First-principles data

## a-InGaZnO4 surface at a coverage of 6.9 OH/nm², loss peak (mostly the O-H stretch of weakly hydrogen-bonded OH bonded to two Zn) in the infrared difference spectrum (after less before, reacting groups only, field normal to the surface, 20 cm-1 line width) of the step O-SiH3* + H2O → O-SiH2(OH)* + H2 (earlier: SiH3(NiPr2) binds at O-H and loses NiPr2 as HNiPr2), slab model with a cell area of 1.2 nm²
r²SCAN+rVV10 results
remark: not checked against measurements; one small patch, and a learned potential made the glass; the product may have lower forms
per-cell reduction in infrared intensity IIR, from peak height as a single-line equivalent: 15 km/mol

## Ca-Ti co-doped wurtzite AlN with 8.33% Ca and 8.33% Ti on the cation sites, (0001) film, in-plane biaxial strain +3%, a single quasi-random Al40Ca4Ti4N48 configuration, best (lowest) unconstrained path found for reversing P in 48 f.u.
HSE06 on r²SCAN+rVV10 geometries results
computed E_gap (at the transition state): 2.89 eV

## Ti (P63/mmc, No. 194), unsupported Ø 1.03 nm nanowire with [2-1-10] axial orientation, made, periodic cell of 14 atoms, current parallel to the wire, at 300 K
r²SCAN results
remark: not checked against measurements; a lower magnetic state may have been missed; magnetic here, unlike the bulk, perhaps spuriously
G_ball: 8.06 G₀
ballistic conductance normalised to cross-sectional area: 0.756 ×10¹⁵ S/m²
ballistic conductance per unit area normalised by its bulk value: 1.24
bulk-normalized conductivity (CRTA, same τ as bulk): 1.12
ratio of majority-spin to total ballistic conductance: 56 %

## the reaction 2 NiCp(NO)(g) + 3/2 [AlCl3]2(g) + 15/2 H2(g) → Ni2Al3(s) + 2 CpH(g) + N2(g) + 9 HCl(g) + 2 H2O(g)
RPBE//rev-vdW-DF2 results
remark: this method missed its lab check, putting depositions too far uphill
ΔEel for the reaction: 2.48 eV
ΔrG at 200 °C, pi = 1 bar for every gas: 0.42 eV
ΔrG at 300 °C, pi = 1 bar for every gas: -0.09 eV
ΔrG at 400 °C, pi = 1 bar for every gas: -0.58 eV